{"compound": "ε-Ti₂N", "system": "neutral point defect V_N, 24-atom host supercell, Ti-rich regime", "method": "PBE", "formation energy [eV]": 0.3}
{"compound": "Na2Mn2CS", "space_group": "P4mm", "system": "neutral C-on-S antisite, 24-atom cell, from the pure elements", "method": "SevenNet-l3i5 (machine-learned potential)", "remark": "doubtful: it relaxed to a cell whose proportions differ from the given one's by over 8%", "formation energy [eV]": 2.0}
{"compound": "Co5Pd", "space_group": "Cm", "system": "neutral Pd-on-Co antisite (site 2 of 5), 36-atom cell, Pd-rich", "method": "PET-OMat-S (machine-learned potential)", "formation energy [eV]": 0.2}
{"compound": "w-BN", "space_group": "#186", "system": "neutral point defect V_B, 36-atom host supercell, N-rich regime", "method": "SevenNet-l3i5 (machine-learned potential)", "formation energy [eV]": 5.4}
{"compound": "SnPb₂Si₃Ge₆", "space_group": "#157", "system": "neutral point defect V_Pb, supercell size: 36 atoms, reference: pure elements", "method": "PBEsol", "formation energy [eV]": 0.5}
{"compound": "ZrN", "space_group": "#194", "system": "neutral point defect Hᵢ, (0001) biaxial strain ε = +0.8%, 36-atom cell, Zr-rich limit", "method": "PET-OMAD-S (machine-learned potential)", "formation energy [eV]": 0.5}
{"compound": "TiTaNbC3", "space_group": "Pm", "system": "neutral C vacancy (site 3 of 6), 24-atom cell, from the pure elements", "method": "r2SCAN", "remark": "doubtful: it includes the strain energy of another functional's geometry", "formation energy [eV]": 0.8}
{"compound": "ZnCdAl₄O₈", "space_group": "#216", "system": "neutral point defect V_O (next to 3 Al and 1 Cd), supercell size: 28 atoms, reference: pure elements", "method": "LDA", "remark": "doubtful: it includes the strain energy of another functional's geometry", "formation energy [eV]": 5.3}